compound & space group & method & remark & result \\
\hline
LuNiZn4 & P-6m2 & DFT-r2SCAN & - & theoretical bandgap energy 0.00 eV \\
BaMg2Sn2O7 & I4/mmm & r2SCAN + SOC & - & VB spin splitting 0.00 meV; linear spin-splitting coefficient for holes 0.00 eV Å; CB spin splitting 0.00 meV; spin-splitting parameter α of the conduction band 0.00 eV Å \\
BaAg3 & Pmmn & DFT-r2SCAN & - & interband imaginary permittivity ε″ at 3 eV 3.9; interband imaginary permittivity ε″ at 5 eV 4.1 \\
TaMo3 & Immm & DFT-r2SCAN & - & Drude plasma frequency 7.03 eV; r.m.s. Fermi speed 8.48 ×10⁵ m/s; ρ0λ product 8.97 ×10⁻¹⁶ Ω m²; ħω_p,min 6.54 eV; maximum plasma frequency 7.33 eV; ρλ product along the best axis 8.17 ×10⁻¹⁶ Ω m² \\
PtAgBi & F-43m & DFT-r2SCAN & - & volume-normalized absorption cross section of a small nanosphere in water (400–700 nm) 18 μm²/μm³; volume-normalized absorption cross section of a small nanosphere in water (700–1350 nm) 5.7 μm²/μm³ \\
Pd7Au2 & P-31m & DFT-r2SCAN & - & magnetic moment per atom 0.22 μB/atom \\
PbN2Cl2 & C2/m & r2SCAN + SOC & - & VB spin splitting 0.00 meV; linear spin-splitting coefficient for holes 0.00 eV Å; CB spin splitting 0.00 meV; spin-splitting parameter α of the conduction band 0.00 eV Å \\
Y4PtAsSe2 & P2/m & DFT-r2SCAN & - & reflectance (λ = 450 nm) 32 %; reflectance (λ = 550 nm) 27 %; reflectance (λ = 633 nm) 19 %; reflectance (λ = 650 nm) 18 % \\
Y2Cu3AgGa4 & P-4m2 & DFT-r2SCAN & - & minimum copper–gallium bond distance d_min 2.35 Å; minimum silver–gallium bond distance d_min 2.53 Å; minimum yttrium–gallium bond distance d_min 3.14 Å \\
Sr6MgAg5 & Immm & DFT-r2SCAN & - & Drude plasma frequency 4.55 eV; r.m.s. Fermi speed 5.28 ×10⁵ m/s; ρ0λ product 13.5 ×10⁻¹⁶ Ω m²; ħω_p,min 4.26 eV; maximum plasma frequency 4.76 eV; ρλ product along the best axis 12.1 ×10⁻¹⁶ Ω m² \\
BaNiNpSe3 & Cmcm & r2SCAN+rVV10 & - & electronic DOS at the Fermi energy 0.40 per eV per atom \\
alpha-PbO2 & Pbcn & DFT-r2SCAN & - & per-atom electron population of the occupied Pb(6s) states 0.9; occupied Pb 6s band centre relative to EF -6.65 eV; per-atom electron population of the occupied Pb(6p) states 0.9; occupied Pb 6p band centre relative to EF -2.93 eV; per-atom electron population of the occupied O(2p) states 4.9; occupied O 2p band centre relative to EF -1.66 eV \\
Sr2FeZrO6 & Fm-3m & DFT-r2SCAN & - & antiferromagnetic transition temperature 348 K; mean-field transition temperature TMF 468 K; Curie–Weiss temperature 350 K; magnon bandwidth W 118 meV; maximum magnon velocity 16 km/s \\
SrInF5 & C2/c & DFT-r2SCAN & - & elastic tensor component C11 152 GPa; elastic tensor component C12 65.6 GPa; elastic tensor component C13 80.0 GPa; elastic tensor component C22 161 GPa; elastic tensor component C23 63.3 GPa; elastic tensor component C33 128 GPa \\
HfZrZnN & Cmcm & DFT-r2SCAN & - & enthalpy of formation -1.10 eV/atom \\
YbNi2B2C & I4/mmm & DFT-r2SCAN & metallic, and in good metals electrons carry most of the heat & ratio of bulk modulus to shear modulus 2.15; speed of sound (longitudinal) 5.93 km/s; transverse sound velocity 3.18 km/s; vm 3.55 km/s; Debye temperature TD 482 K; lower limit of lattice thermal conductivity 1.4 W/(m·K) \\
NaSr2LaTi4O12 & P-42m & DFT-r2SCAN & - & electron effective mass 0.80 m_0 \\
KCoOsP2 & I-4m2 & DFT-r2SCAN & - & Fermi-level DOS including spin-orbit effects 0.34 per eV per atom; cohesive energy including spin-orbit coupling 4.57 eV/atom \\
Nb3Ru4Zn & P4/mmm & DFT-r2SCAN & - & interband imaginary permittivity ε″ at 3 eV 31; interband imaginary permittivity ε″ at 5 eV 14 \\
Sr2IrGa7 & P-4m2 & DFT-r2SCAN & - & volume-normalized absorption cross section of a small nanosphere in water (400–700 nm) 14 μm²/μm³; volume-normalized absorption cross section of a small nanosphere in water (700–1350 nm) 6.1 μm²/μm³ \\
Mn4GaSe8 & F-43m & DFT-HSE06 & - & theoretical Eg (one spin channel) 1.09 eV \\
CaZrSb & I4/mmm & r2SCAN+rVV10 & - & interband imaginary permittivity ε″ at 3 eV 10; interband imaginary permittivity ε″ at 5 eV 11 \\
Ba3Ti4Ta4O21 & C2/c & DFT-r2SCAN & - & bandgap pressure coefficient αP 17.1 meV/GPa; theoretical band-gap deformation potential dE_g/d ln V -2.59 eV; theoretical logarithmic volume derivative of the minimum direct bandgap -2.59 eV; bulk modulus −V(∂P/∂V) 152 GPa \\
AlPSe & P21/m & r2SCAN+rVV10 & - & ratio of bulk modulus to shear modulus 1.77; speed of sound (longitudinal) 3.56 km/s; transverse sound velocity 2.02 km/s; vm 2.25 km/s; Debye temperature TD 229 K; lower limit of lattice thermal conductivity 0.49 W/(m·K) \\